Q: What does PET-MAD-S 1.6 (machine-learned potential) give for NbW3C2N2 [Pmm2]?
A: The E_f is -0.5 eV/atom.

Q: What does LDA give for HfTiGe2O8 [I-4m2]?
A: The E_f is -2.7 eV/atom.

Task: estimate the PBE result for MoReTe4 [P-6m2] (remark: doubtful: it includes the strain energy of another functional's geometry).
Answer: E_f 0.1 eV/atom

Q: What does LDA give for Cd3HgSTe3 [Ima2]?
A: The E_f is -0.4 eV/atom.

Task: estimate the SCAN result for ScP2S4Cl [P4/mmm] (remark: doubtful: it includes the strain energy of another functional's geometry).
Answer: E_f -0.5 eV/atom

Task: estimate the PBEsol result for NaLaSn2O6 [P4/mmm].
Answer: E_f -2.2 eV/atom

Task: estimate the PBE result for Pb3S2Se [P-3m1].
Answer: E_f -0.6 eV/atom

Task: estimate the PBEsol result for LuSiGeNbO8 [I-4m2].
Answer: E_f -2.7 eV/atom

Q: What does rSCAN give for BaAl2HfO6 [R32] (remark: doubtful: it includes the strain energy of another functional's geometry)?
A: The E_f is -3.1 eV/atom.

Task: estimate the PBEsol+D3(BJ) result for Ba3Hg3As2P [P-6] (remark: doubtful: it includes the strain energy of another functional's geometry).
Answer: E_f -0.7 eV/atom

Q: What does MACE-MPA-0 (machine-learned potential) give for SrCaScGeO6 [F-43m]?
A: The E_f is -2.7 eV/atom.

Q: What does r2SCAN give for Rb3ZnCl5 [I4/mcm] (remark: doubtful: it includes the strain energy of another functional's geometry)?
A: The E_f is -2.0 eV/atom.

Q: What does r2SCAN give for GaAlNP [Pmc2_1] (remark: doubtful: it includes the strain energy of another functional's geometry)?
A: The E_f is -0.7 eV/atom.

Task: estimate the r2SCAN+rVV10 result for Cu4Sn2SiGeO12 [R3].
Answer: E_f -1.5 eV/atom

Q: What does LDA give for K2AgCoF6 [Fm-3m] (remark: doubtful: it includes the strain energy of another functional's geometry)?
A: The E_f is -2.3 eV/atom.

Task: estimate the PBE result for ordered Si0.5Ge0.5O2 [Cmmm].
Answer: E_f -2.1 eV/atom

Task: estimate the optB88-vdW result for TaW [P4/nmm] (remark: doubtful: it includes the strain energy of another functional's geometry).
Answer: E_f -0.1 eV/atom

Task: estimate the SevenNet-0 (machine-learned potential) result for InB2P3 [Fmm2] (remark: doubtful: it includes the strain energy of another functional's geometry).
Answer: E_f 0.2 eV/atom

Task: estimate the LDA result for B2 CoAl [Pm-3m].
Answer: E_f -0.6 eV/atom
When it is measured, the formation enthalpy is -26.4 kcal/mol (CsCl type).

Q: What does PBEsol give for NbMo2CN2 [P-6m2]?
A: The E_f is -0.8 eV/atom.

Task: estimate the MS2 result for CsCl-type TaMo.
Answer: E_f -0.2 eV/atom

Q: What does PET-MAD-S 1.6 (machine-learned potential) give for Pb3GeSn2 [P3m1]?
A: The E_f is 0.2 eV/atom.

Task: estimate the rev-vdW-DF2 result for GeBi2Sb2I2 [R-3m].
Answer: E_f -0.2 eV/atom

Q: What does PBE give for Ta3SbS10 [P4mm]?
A: The E_f is -0.3 eV/atom.